[HSE06 hybrid DFT] lithium trivanadate (LiV3O8) (space group P2_1/m, no. 11) (remark: the highest polar mode's): TO phonon frequency at Γ = 1097 cm^-1
[r2SCAN+D3] α-trimanganese tetroxide (remark: D3 may have made this false; the highest polar mode's): TO phonon frequency at Γ = 595 cm^-1
[optB86b-vdW] rock-salt nickel monoxide: TO phonon frequency at Γ = 358 cm^-1; vs measured: zone-centre TO phonon = 401 cm⁻¹ (NaCl type)
[BEEF-vdW] rock-salt SrS (space group Fm-3m): TO phonon frequency at Γ = 170 cm^-1; vs measured: zone-centre TO phonon = 194 cm⁻¹ (NaCl type)